DFT results

Task: estimate the HSE06 hybrid DFT result for Al on Ga's site next to Ca on Ga's site in β-Ga2O3 (space group C2/m) (charge 0, spin 1/2, on the Ga site with 6 O at a mean 2.00 Å and the Ga site with 6 O at a mean 2.00 Å, about C1 symmetry, nucleus: Ga with 4 O at 1.79 to 1.88 Å, 3.37 Å from the atom with the most spin) (remark: the isotropic part lacks core polarization).
Answer: isotropic ⁶⁹Ga hyperfine coupling a -6.94 MHz and axial ⁶⁹Ga hyperfine coupling b (A∥ = a + 2b) 0.48 MHz

Task: estimate the RPBE//rev-vdW-DF2 result for the reaction Ru(CH2CHCHCH2)(PhEt)* → Ru(CH2CHCHCH)(PhEt)* + H* on Ru(0001) (PhEt: ethylbenzene) (remark: a bond is so stretched that an adsorbate may be little more than its pieces).
Answer: activation barrier from the adsorbed reactant 0.59 eV